Relaxed structures from a DFT study of B on Al's site at the As core of the 90° Shockley partial in AlAs (F-43m)

They can include metastable forms and reference structures, such as a clean host or a free molecule. Learned potentials proposed many of the starting structures, and made any amorphous part.

The defect in the dipole's cell (Al287As288B), relaxed in r2SCAN:
576
Lattice="19.6482 -19.728 0.0167 22.0094 19.728 -0.0284 0 0 16.0645" pbc="T T T"
Al 22.736 -16.025 0.01
As 15.688 -13.546 0.009
Al 18.014 -12.726 0.009
As 10.99 -10.281 0.019
As 17.981 -10.264 0.007
Al 20.305 -9.447 0.005
As 20.342 -6.984 0.007
As 27.222 -7.008 0.004
Al 22.661 -6.159 0.004
Al 29.53 -6.228 0.022
Al 8.611 -6.129 0.016
As 29.585 -3.764 0.018
As 8.515 -3.673 0.016
As 22.794 -3.695 0.003
Al 3.808 -2.867 0.007
Al 18.214 -2.867 0.003
Al 25.115 -2.866 -0.003
As 18.59 -0.425 -0.003
Al 1.088 0.416 0.008
Al 7.927 0.399 0.038
As 21.204 2.879 -0.002
As 35.507 2.862 0.016
Al 23.534 3.714 -0.002
Al 37.822 3.725 -0.015
Al 16.692 3.758 0.001
As 30.678 6.038 0.017
As 16.756 6.202 0.009
As 23.64 6.173 0.002
Al 19.051 7.008 0.003
Al 25.971 6.985 0.006
Al 32.992 6.955 -0.003
As 12.153 9.42 -0.01
As 26.002 9.448 0.001
As 19.063 9.462 0.005
Al 14.455 10.216 0.032
Al 21.365 10.286 -0.004
Al 28.333 10.265 0.01
As 21.317 12.747 -0.011
As 28.3 12.734 -0.008
Al 16.701 13.512 -0.013
Al 23.626 13.568 -0.014
As 3.426 -0.42 0.069
Al 30.689 3.528 0.067
As 14.423 12.663 0.079
Al 31.886 -3.001 0.166
Al 13.982 0.614 0.252
As 32.391 -0.541 0.416
Al 11.654 0.602 1.36
As 34.653 -0.569 1.677
As 12.26 -3.578 1.859
Al 24.379 0.43 1.948
Al 39.285 0.434 1.944
As 10.973 2.93 1.921
As 16.985 -16.838 2.01
Al 19.298 -16.013 2.016
As 19.176 -13.556 2.014
As 26.067 -13.528 1.991
Al 14.485 -12.754 2.019
Al 21.489 -12.737 2.014
As 14.479 -10.274 2.014
As 21.452 -10.277 2.011
As 28.337 -10.279 1.998
Al 23.759 -9.45 2.012
Al 30.652 -9.526 2.01
Al 9.831 -9.408 2.03
Al 16.816 -9.444 2.017
As 30.637 -7.089 2.017
As 16.858 -6.975 2.021
As 23.787 -6.992 2.011
As 9.842 -6.913 2.021
Al 19.197 -6.157 2.016
Al 26.096 -6.189 2.009
Al 12.193 -6.062 1.952
As 5.026 -3.676 2.023
As 19.335 -3.694 2.022
As 26.194 -3.726 2.006
Al 35.107 -2.99 1.981
Al 21.674 -2.858 2.009
Al 28.499 -2.941 2.02
Al 14.705 -2.816 1.988
As 28.849 -0.483 1.953
As 22.03 -0.407 1.994
Al 17.554 0.41 2.037
As 4.228 2.867 1.998
As 17.775 2.872 2.01
As 24.707 2.879 1.997
Al 34.214 3.6 2.014
Al 20.076 3.708 2.012
Al 27.075 3.679 2.006
Al 6.492 3.751 1.963
Al 13.238 3.793 1.972
As 27.151 6.145 2.009
As 34.156 6.091 2.003
As 13.298 6.231 2.007
As 20.181 6.169 2.011
Al 29.507 6.922 2.031
Al 8.716 7.007 1.958
Al 15.605 6.988 2.017
Al 22.491 7.001 2.011
As 15.611 9.434 2.035
As 29.525 9.418 2.012
As 22.521 9.464 2.007
Al 17.902 10.266 2.011
Al 24.84 10.288 2.007
As 17.853 12.725 2.004
As 24.807 12.753 1.998
Al 20.146 13.555 1.996
Al 27.131 13.587 2.002
As 20.018 16.015 1.974
Al 22.31 16.852 1.975
As 21.959 19.305 1.972
Al 32.913 -6.271 2.107
Al 7.354 -2.795 2.058
As 15.278 -0.42 2.066
Al 4.636 0.419 2.052
As 32.852 -3.818 2.226
As 7.017 -0.347 2.178
As 31.794 2.768 2.16
Al 31.106 0.4 2.352
As 11.798 -0.389 3.678
Al 35.697 0.428 3.846
Al 11.203 -2.761 3.928
As 38.082 -0.415 3.898
Al 27.719 0.414 3.914
Al 9.869 3.78 3.95
As 20.445 -16.852 4.021
Al 22.748 -16.026 4.026
As 15.682 -13.563 4.021
As 22.631 -13.569 4.021
Al 18.01 -12.737 4.021
Al 24.93 -12.746 4.015
As 10.994 -10.275 4.034
As 17.983 -10.275 4.02
As 24.885 -10.293 4.017
Al 20.305 -9.454 4.02
Al 27.188 -9.499 4.01
Al 13.319 -9.398 4.014
As 27.183 -7.058 4.018
As 20.345 -6.992 4.019
As 13.34 -6.909 3.994
Al 29.496 -6.343 4.026
Al 22.661 -6.161 4.018
Al 15.7 -6.12 4.028
Al 8.684 -6.011 4.032
As 29.49 -3.923 4.012
As 15.807 -3.653 4.038
As 22.791 -3.701 4.015
As 36.25 -3.744 4.013
As 8.712 -3.494 4.038
Al 3.785 -2.878 4.021
Al 25.108 -2.878 4.011
Al 18.192 -2.849 4.027
As 3.429 -0.425 4.012
As 25.417 -0.422 3.986
Al 1.107 0.42 3.987
Al 14.096 0.392 4.04
Al 20.933 0.425 4.037
As 28.224 2.837 4.038
As 14.329 2.865 3.966
As 21.22 2.88 4.017
As 35.455 2.869 4.004
As 7.567 3.01 3.997
Al 16.627 3.689 4.01
Al 23.55 3.711 4.01
Al 37.8 3.705 3.981
As 16.724 6.15 4.023
As 9.859 6.227 3.961
As 23.657 6.176 4.014
Al 12.156 7.014 4.009
Al 19.026 6.979 4.016
Al 25.988 6.998 4.017
Al 32.996 6.963 4.018
As 19.05 9.439 4.015
As 12.148 9.454 4.018
As 26.026 9.47 4.012
Al 14.456 10.224 4.04
Al 21.353 10.273 4.014
Al 28.362 10.303 4.014
As 21.307 12.734 4.004
As 28.362 12.795 4.004
Al 16.703 13.522 4.017
Al 23.615 13.558 4.002
As 23.485 16.017 3.986
Al 18.856 16.86 3.97
As 18.591 -0.407 4.085
Al 30.632 3.612 4.15
As 30.659 6.095 4.079
As 14.43 12.667 4.074
Al 31.697 -3.036 4.26
Al 8.041 0.608 4.272
As 31.216 -0.614 4.74
Al 10.365 0.599 5.383
As 28.918 -0.615 5.783
As 34.803 -0.473 5.908
Al 39.283 0.424 5.923
As 10.982 2.933 5.937
As 16.959 -16.848 6.019
Al 19.282 -16.025 6.027
As 19.168 -13.565 6.031
As 26.064 -13.528 6.038
Al 14.518 -12.718 6.03
Al 21.483 -12.745 6.03
As 21.446 -10.284 6.03
As 28.337 -10.279 6.019
As 14.495 -10.249 6.019
Al 23.753 -9.459 6.023
Al 30.646 -9.505 6.045
Al 9.833 -9.402 6.042
Al 16.83 -9.436 6.027
As 16.872 -6.974 6.022
As 23.776 -7.003 6.027
As 9.842 -6.911 6.038
Al 19.208 -6.157 6.027
Al 26.086 -6.213 6.027
Al 12.191 -6.059 6.022
As 26.166 -3.759 6.026
As 5.001 -3.709 6.022
As 19.348 -3.699 6.024
As 12.251 -3.572 6.024
Al 28.475 -3.033 6.007
Al 21.687 -2.862 6.028
Al 35.115 -2.937 6.024
Al 7.316 -2.813 6.029
As 22.061 -0.415 6.037
Al 24.384 0.438 6.021
As 4.218 2.871 6.024
As 17.753 2.869 6.022
As 24.693 2.888 6.028
Al 6.491 3.75 6.03
Al 13.269 3.725 5.982
Al 20.068 3.699 6.021
Al 27.046 3.7 6.027
Al 34.276 3.701 6.048
As 13.291 6.18 6.003
As 20.176 6.164 6.024
As 27.142 6.163 6.034
As 34.201 6.164 6.024
Al 8.717 7.002 5.981
Al 15.591 6.979 6.028
Al 22.49 6.991 6.022
As 15.602 9.431 6.046
As 22.518 9.455 6.021
As 29.517 9.454 6.036
Al 17.901 10.25 6.022
Al 24.838 10.275 6.02
As 17.861 12.704 6.014
As 24.796 12.738 6.011
Al 20.147 13.559 6.008
Al 27.12 13.561 6.008
As 20.018 16.023 5.983
Al 22.312 16.857 5.991
As 21.986 19.316 5.965
As 30.637 -7.065 6.055
Al 32.936 -6.293 6.107
Al 14.667 -2.792 6.064
As 6.739 -0.414 6.103
Al 4.463 0.408 6.061
Al 17.388 0.42 6.077
Al 29.485 6.975 6.065
As 32.9 -3.853 6.191
As 15.001 -0.346 6.187
As 31.948 2.829 6.176
Al 32.588 0.449 6.469
As 10.218 -0.408 7.684
Al 10.835 -2.787 7.937
Al 27.999 0.413 7.947
Al 35.96 0.409 7.868
As 20.432 -16.855 8.038
Al 22.734 -16.027 8.042
As 15.685 -13.553 8.041
As 22.633 -13.564 8.039
Al 18.013 -12.73 8.042
Al 24.924 -12.703 8.032
As 17.982 -10.266 8.04
As 24.898 -10.252 8.033
Al 27.208 -9.459 8.027
Al 13.328 -9.424 8.032
Al 20.306 -9.447 8.039
As 13.37 -6.951 8.009
As 20.346 -6.984 8.04
As 27.228 -7.003 8.037
Al 22.665 -6.157 8.038
Al 15.721 -6.144 8.033
As 36.266 -3.791 8.013
As 8.514 -3.672 8.049
As 15.856 -3.688 8.029
As 22.805 -3.692 8.038
Al 3.803 -2.868 8.04
Al 18.218 -2.865 8.036
Al 25.131 -2.862 8.032
As 18.597 -0.423 8.031
As 25.605 -0.419 7.97
As 38.255 -0.43 7.969
Al 1.077 0.413 8.046
Al 20.918 0.427 8.023
As 35.479 2.84 8.035
As 7.63 2.875 8.011
As 21.208 2.88 8.033
As 28.262 2.856 8.017
As 14.408 3.014 8.016
Al 23.539 3.714 8.035
Al 37.804 3.714 8.013
Al 9.886 3.763 7.951
Al 16.692 3.761 8.031
As 9.855 6.208 7.984
As 16.756 6.204 8.036
As 23.643 6.173 8.036
Al 12.161 6.981 8.012
Al 19.05 7.012 8.034
Al 25.975 6.984 8.044
Al 32.996 6.977 8.036
As 12.152 9.423 8.024
As 26.003 9.448 8.036
As 19.06 9.467 8.037
Al 21.363 10.289 8.028
As 21.312 12.75 8.021
As 28.3 12.733 8.028
Al 16.712 13.489 8.025
Al 23.623 13.569 8.019
As 23.496 16.029 8.005
Al 18.873 16.833 8.002
As 10.993 -10.264 8.055
Al 29.535 -6.217 8.057
Al 8.61 -6.129 8.05
As 29.603 -3.748 8.055
As 3.418 -0.421 8.103
Al 7.925 0.399 8.07
Al 30.65 3.628 8.141
As 30.664 6.109 8.076
Al 14.452 10.222 8.06
Al 28.335 10.264 8.05
As 14.422 12.671 8.104
Al 31.917 -3.016 8.263
Al 13.981 0.614 8.283
As 32.47 -0.608 8.772
Al 11.653 0.602 9.392
As 34.77 -0.612 9.758
As 12.259 -3.578 9.891
As 16.979 -16.841 10.041
Al 19.294 -16.014 10.047
As 19.176 -13.557 10.048
As 26.067 -13.527 10.023
Al 21.489 -12.736 10.046
As 14.48 -10.274 10.046
As 21.454 -10.276 10.044
As 28.338 -10.277 10.031
Al 30.651 -9.522 10.045
Al 16.817 -9.443 10.049
Al 23.761 -9.448 10.045
As 23.794 -6.989 10.045
Al 19.198 -6.156 10.049
Al 26.103 -6.183 10.043
Al 12.193 -6.062 9.986
As 26.21 -3.719 10.042
Al 35.143 -3.041 10.04
Al 21.68 -2.855 10.04
Al 14.705 -2.815 10.019
As 28.913 -0.475 10.028
As 22.049 -0.406 10.027
Al 24.407 0.426 9.983
Al 39.28 0.432 10.016
As 4.228 2.867 10.029
As 10.973 2.93 9.953
As 17.774 2.874 10.04
As 24.714 2.877 10.034
Al 34.214 3.6 10.049
Al 20.076 3.711 10.044
Al 6.492 3.752 9.995
Al 13.238 3.793 10.003
As 34.157 6.091 10.033
As 13.298 6.23 10.038
As 20.18 6.171 10.042
Al 8.716 7.008 9.99
Al 15.605 6.987 10.046
Al 22.49 7.002 10.043
As 22.52 9.465 10.039
Al 17.902 10.266 10.049
Al 24.839 10.288 10.041
As 24.805 12.753 10.031
Al 20.146 13.555 10.034
Al 27.13 13.587 10.036
As 20.017 16.015 10.021
Al 22.308 16.852 10.016
As 21.957 19.306 10.024
Al 14.486 -12.755 10.05
Al 9.831 -9.407 10.071
As 30.64 -7.084 10.052
As 16.86 -6.974 10.054
As 9.842 -6.913 10.056
As 5.024 -3.676 10.056
As 19.339 -3.693 10.053
Al 28.517 -2.929 10.06
Al 7.352 -2.795 10.091
As 15.277 -0.42 10.097
Al 4.634 0.419 10.085
Al 17.553 0.412 10.066
Al 27.084 3.673 10.052
As 27.153 6.141 10.05
Al 29.506 6.927 10.103
As 15.611 9.431 10.06
As 29.524 9.421 10.063
As 17.853 12.724 10.053
Al 32.927 -6.297 10.156
As 7.014 -0.347 10.21
As 31.796 2.778 10.194
As 32.884 -3.856 10.306
Al 31.151 0.413 10.578
As 11.798 -0.39 11.709
Al 35.645 0.431 11.916
Al 24.933 -12.741 12.047
As 24.89 -10.287 12.049
Al 27.194 -9.489 12.043
Al 13.316 -9.406 12.048
As 13.338 -6.915 12.026
Al 22.662 -6.16 12.05
As 22.793 -3.7 12.047
Al 25.111 -2.878 12.044
Al 11.202 -2.762 11.96
As 3.431 -0.424 12.048
As 25.438 -0.425 12.028
As 38.043 -0.415 11.971
Al 1.111 0.422 12.029
Al 27.748 0.407 11.977
As 14.329 2.864 11.998
As 21.218 2.88 12.047
As 35.467 2.873 12.031
As 7.566 3.01 12.028
Al 16.626 3.689 12.041
Al 23.548 3.711 12.042
Al 37.807 3.708 12.014
Al 9.868 3.779 11.981
As 9.859 6.226 11.992
As 23.654 6.176 12.046
Al 12.156 7.011 12.04
Al 19.024 6.978 12.049
As 12.149 9.449 12.049
As 26.025 9.469 12.046
Al 21.352 10.273 12.047
As 21.307 12.734 12.039
As 28.361 12.797 12.039
Al 23.616 13.558 12.036
As 23.487 16.017 12.022
Al 18.854 16.863 12.021
As 20.446 -16.85 12.052
Al 22.749 -16.024 12.057
As 15.681 -13.562 12.053
As 22.634 -13.566 12.053
Al 18.009 -12.736 12.054
As 10.993 -10.29 12.07
As 17.982 -10.275 12.052
Al 20.305 -9.453 12.052
As 20.346 -6.992 12.051
As 27.196 -7.044 12.051
Al 29.51 -6.318 12.061
Al 15.698 -6.123 12.059
Al 8.684 -6.012 12.066
As 29.515 -3.887 12.055
As 15.805 -3.655 12.069
As 36.247 -3.735 12.097
As 8.712 -3.495 12.07
Al 3.786 -2.876 12.055
Al 18.19 -2.849 12.057
As 18.589 -0.407 12.113
Al 14.096 0.391 12.071
Al 20.931 0.425 12.062
As 28.244 2.828 12.083
As 30.673 6.038 12.139
As 16.723 6.149 12.053
Al 32.994 6.944 12.058
Al 25.985 6.996 12.052
As 19.049 9.438 12.051
Al 14.464 10.2 12.075
Al 28.36 10.307 12.056
As 14.445 12.636 12.113
Al 16.704 13.524 12.071
Al 30.684 3.527 12.244
Al 31.729 -3.016 12.335
Al 8.042 0.608 12.303
As 31.313 -0.565 13.008
Al 10.366 0.598 13.415
As 28.942 -0.596 13.872
Al 28.472 -3.016 14.048
As 34.558 -0.364 13.961
Al 24.365 0.44 14.043
Al 39.276 0.429 13.963
As 10.982 2.932 13.969
Al 13.269 3.723 14.014
As 13.292 6.177 14.035
Al 8.716 7 14.012
As 24.797 12.737 14.042
Al 20.149 13.559 14.045
Al 27.12 13.565 14.041
As 20.022 16.023 14.024
Al 22.315 16.859 14.027
As 21.981 19.318 14.002
As 16.966 -16.843 14.052
Al 19.287 -16.021 14.059
As 19.17 -13.561 14.064
As 26.063 -13.528 14.07
Al 14.503 -12.742 14.063
Al 21.485 -12.742 14.062
As 14.486 -10.267 14.051
As 21.447 -10.282 14.062
As 28.336 -10.282 14.051
Al 23.754 -9.456 14.055
Al 30.644 -9.512 14.075
Al 9.831 -9.411 14.074
Al 16.823 -9.445 14.059
As 30.634 -7.074 14.086
As 16.867 -6.981 14.054
As 23.779 -7 14.059
As 9.841 -6.917 14.07
Al 32.941 -6.338 14.137
Al 19.203 -6.161 14.058
Al 26.088 -6.209 14.059
Al 12.189 -6.063 14.054
As 26.166 -3.754 14.059
As 5.003 -3.706 14.054
As 19.342 -3.702 14.054
As 12.25 -3.575 14.055
Al 21.68 -2.864 14.056
Al 35.053 -2.867 14.067
Al 7.318 -2.812 14.061
Al 14.666 -2.794 14.096
As 6.744 -0.413 14.135
As 22.047 -0.416 14.063
Al 4.47 0.41 14.093
Al 17.385 0.42 14.107
As 4.218 2.872 14.055
As 17.75 2.868 14.054
As 24.693 2.887 14.057
Al 34.281 3.636 14.088
Al 20.065 3.697 14.051
Al 27.049 3.696 14.061
Al 6.492 3.75 14.062
As 34.186 6.113 14.058
As 20.174 6.161 14.056
As 27.142 6.159 14.065
Al 15.593 6.972 14.064
Al 22.487 6.991 14.053
Al 29.493 6.954 14.099
As 15.606 9.421 14.085
As 29.518 9.439 14.068
As 22.517 9.453 14.053
Al 17.901 10.248 14.06
Al 24.836 10.275 14.052
As 17.864 12.703 14.059
As 32.904 -3.908 14.227
As 14.999 -0.348 14.219
As 32.053 2.523 14.248
B 32.576 0.363 14.449
As 10.22 -0.407 15.715
Al 35.889 0.431 15.888
As 13.367 -6.958 16.04
As 36.241 -3.756 16.031
Al 10.836 -2.788 15.969
As 25.556 -0.42 15.998
As 38.198 -0.425 15.98
Al 27.931 0.415 15.969
As 28.262 2.847 16.046
As 7.63 2.875 16.043
As 14.408 3.014 16.049
Al 9.886 3.762 15.984
As 9.855 6.207 16.016
Al 12.161 6.979 16.044
As 23.503 16.027 16.036
Al 18.858 16.842 16.029
As 20.435 -16.853 16.07
As 22.634 -13.563 16.071
Al 24.924 -12.704 16.064
As 24.896 -10.254 16.065
Al 27.206 -9.463 16.059
Al 13.324 -9.433 16.062
Al 15.718 -6.148 16.065
As 15.854 -3.691 16.061
Al 20.909 0.426 16.051
